F-substituted ZnO (P63mc, O-site dopant fraction 6.25%, dopant concentration 2.6×10²¹ cm⁻³) (periodic charge-neutral doping, pristine r2SCAN lattice constants, SOC not included) was studied in r²SCAN (remark: the same calculation in HSE06 missed its lab check), where its rise of the absorption edge (undoped host with as many electrons in rigid bands) equals 1.998 eV, its optical effective mass (undoped host with as many electrons in rigid bands) equals 0.584 m_e and its unscreened plasma energy (undoped host with as many electrons in rigid bands) equals 2.50 eV. Within TASK on r2SCAN geometries, Mg-doped InAs (F-43m, 2.8×10²⁰ cm⁻³, 1.56% of In sites substituted) (periodic impurity array (q = 0), undoped r2SCAN+rVV10 latt. params., w/o SOC) (remark: the same calculation in HSE06 missed its lab check) is found to have a rise of the absorption edge (undoped host with as many holes in rigid bands) of 0.245 eV, an optical effective mass (undoped host with as many holes in rigid bands) of 0.451 m_e and a unscreened plasma energy (undoped host with as many holes in rigid bands) of 0.922 eV. Within HSE06 on r2SCAN geometries, Si-substituted ZnO (P63mc, Zn-site dopant fraction 2.78%, dopant concentration 1.2×10²¹ cm⁻³) (periodic charge-neutral doping, pristine r2SCAN lattice constants, SOC not included) (remark: this method missed its lab check) is found to have a rise of the absorption edge (undoped host with as many electrons in rigid bands) of 1.887 eV, an optical effective mass (undoped host with as many electrons in rigid bands) of 0.533 m_e and a unscreened plasma energy (undoped host with as many electrons in rigid bands) of 2.47 eV. Fd-3m Ge_(1−x)Al_x with x = 1.56% (6.8×10²⁰ substitutional Al atoms per cm³) (periodically repeated neutral dopants, lattice constants fixed at the undoped r2SCAN values, no SOC, L-point conduction band edge) was studied in TASK on r2SCAN geometries (remark: the same calculation in HSE06 missed its lab check), where its rise of the absorption edge (undoped host with as many holes in jellium) equals 0.678 eV, its optical effective mass (undoped host with as many holes in jellium) equals 0.268 m_e and its unscreened plasma energy (undoped host with as many holes in jellium) equals 1.87 eV. Within HSE06 on r2SCAN geometries, Be-doped GaAs (F-43m, 6.9×10²⁰ cm⁻³, 3.12% of Ga sites substituted) (periodic charge-neutral doping, pristine r2SCAN lattice constants, SOC not included) (remark: this method missed its lab check) is found to have a rise of the absorption edge of 0.440 eV, an optical effective mass of the holes of 0.405 m_e and a unscreened plasma energy of 1.53 eV. the P42/mnm phase of SnO2 in which chlorine substitutes for 1.04% of the oxygen atoms (5.7×10²⁰ dopants per cm³) (neutral dopants in a periodic supercell, undoped r2SCAN lattice parameters, C2v site symmetry, without SOC) was studied in r²SCAN (remark: the same calculation in HSE06 missed its lab check; another form is close in energy, and other methods may prefer it), where its rise of the absorption edge (undoped host with as many electrons in rigid bands) equals 1.027 eV, its optical effective mass (undoped host with as many electrons in rigid bands) equals 0.344 m_e and its unscreened plasma energy (undoped host with as many electrons in rigid bands) equals 1.52 eV. Within r²SCAN, Al-substituted Ge (Fd-3m, dopant site fraction 3.12%, dopant density 1.4×10²¹ cm⁻³) (periodically repeated neutral dopants, lattice constants fixed at the undoped r2SCAN values, no SOC, L-point conduction band edge) (remark: the same calculation in HSE06 missed its lab check) is found to have a rise of the absorption edge (undoped host with as many holes in jellium) of 0.935 eV, an optical effective mass (undoped host with as many holes in jellium) of 0.318 m_e and a unscreened plasma energy (undoped host with as many holes in jellium) of 2.43 eV. Within r²SCAN, Cd-doped InAs (F-43m, 2.8×10²⁰ cm⁻³, 1.56% of In sites substituted) (periodic impurity array (q = 0), undoped r2SCAN+rVV10 latt. params., w/o SOC) (remark: the same calculation in HSE06 missed its lab check) is found to have a rise of the absorption edge (undoped host with as many holes in rigid bands) of 0.247 eV, an optical effective mass (undoped host with as many holes in rigid bands) of 0.468 m_e and a unscreened plasma energy (undoped host with as many holes in rigid bands) of 0.904 eV. Within HSE06 on r2SCAN geometries, InP (F-43m) with Se on 3.7% of the P sites (7.3×10²⁰ cm⁻³) (periodic array of neutral dopants, at the undoped r2SCAN+rVV10 lattice, no spin-orbit coupling) (remark: this method missed its lab check; the sampled k-points may miss some valleys) is found to have a rise of the absorption edge (undoped host with as many electrons in jellium) of 1.085 eV, an optical effective mass (undoped host with as many electrons in jellium) of 0.271 m_e and a unscreened plasma energy (undoped host with as many electrons in jellium) of 1.92 eV. InAs (F-43m) with Ge on 3.12% of the In sites (5.6×10²⁰ cm⁻³) (periodic array of neutral dopants, at the undoped r2SCAN+rVV10 lattice, no spin-orbit coupling) was studied in LAK on r2SCAN geometries (remark: the same calculation in HSE06 missed its lab check; the sampled k-points may miss some valleys), where its rise of the absorption edge (undoped host with as many electrons in jellium) equals 1.282 eV, its optical effective mass (undoped host with as many electrons in jellium) equals 0.251 m_e and its unscreened plasma energy (undoped host with as many electrons in jellium) equals 1.75 eV. Within TASK on r2SCAN geometries, Fd-3m Ge_(1−x)Al_x with x = 0.463% (2.0×10²⁰ substitutional Al atoms per cm³) (periodically repeated neutral dopants, lattice constants fixed at the undoped r2SCAN values, no SOC, L-point conduction band edge) (remark: the same calculation in HSE06 missed its lab check) is found to have a rise of the absorption edge of 0.324 eV, an optical effective mass of the holes of 0.240 m_e and a unscreened plasma energy of 1.08 eV. SnO2 (P42/mnm) with F on 3.12% of the O sites (1.7×10²¹ cm⁻³) (periodic array of neutral dopants, at the undoped r2SCAN lattice, no spin-orbit coupling) was studied in TASK on r2SCAN geometries (remark: the same calculation in HSE06 missed its lab check), where its rise of the absorption edge (undoped host with as many electrons in rigid bands) equals 1.736 eV, its optical effective mass (undoped host with as many electrons in rigid bands) equals 0.458 m_e and its unscreened plasma energy (undoped host with as many electrons in rigid bands) equals 2.28 eV.